DFT results

At the DFT (r2SCAN) level, Mn<sub>3</sub>RhN antiperovskite shows a magnetic moment of 0.00 Bohr magnetons per atom.

At the rev-vdW-DF2 level, LaSnBi in Cmcm shows a magnetic moment of 0.00 Bohr magnetons per atom.

According to r2SCAN+rVV10, TlSe-type In<sub>0.5</sub>Ga<sub>0.5</sub>Se in I4/mcm has a magnetic moment of 0.00 Bohr magnetons per atom.

At the DFT-PBEsol level, TaAu<sub>4</sub> in I4/mmm shows a magnetic moment of 0.00 Bohr magnetons per atom.

At the DFT (r2SCAN) level, MnPd<sub>2</sub>As in Fm-3m shows a magnetic moment of 1.09 Bohr magnetons per atom.

At the DFT (r2SCAN) level, C15 NbCo<sub>2</sub> in Fd-3m shows a magnetic moment of 1.11 Bohr magnetons per atom.

According to DFT (r2SCAN), Rh<sub>6</sub>Ga<sub>5</sub> in I4/mmm has a magnetic moment of 0.00 Bohr magnetons per atom.

According to DFT (r2SCAN), Cu<sub>2</sub>GaAlS<sub>4</sub> in I-4 has a magnetic moment of 0.00 Bohr magnetons per atom.

At the DFT (r2SCAN) level, Y<sub>3</sub>CoAl<sub>3</sub> in C2/m shows a magnetic moment of 0.00 Bohr magnetons per atom.

At the DFT (r2SCAN) level, Sc<sub>2</sub>ZrWO<sub>8</sub> in I-4 shows a magnetic moment of 0.00 Bohr magnetons per atom.

At the DFT (r2SCAN) level, BaW2TeO9 in P21 shows a magnetic moment of 0.00 Bohr magnetons per atom.

At the r2SCAN+rVV10 level, ordered SnTe<sub>0.75</sub>S<sub>0.25</sub> in P2/c shows a magnetic moment of 0.00 Bohr magnetons per atom.

According to DFT (r2SCAN), BaTe<sub>2</sub> in I4/mcm has a magnetic moment of 0.00 Bohr magnetons per atom.

At the r2SCAN+D4 level, Ge<sub>3</sub>Te<sub>4</sub> in R-3m shows a magnetic moment of 0.00 Bohr magnetons per atom.

At the DFT (r2SCAN) level, TiGaGe in Cmcm shows a magnetic moment of 0.00 Bohr magnetons per atom.

According to r2SCAN+rVV10, Mg<sub>3</sub>Al<sub>2</sub>Se<sub>6</sub> in R-3m has a magnetic moment of 0.00 Bohr magnetons per atom.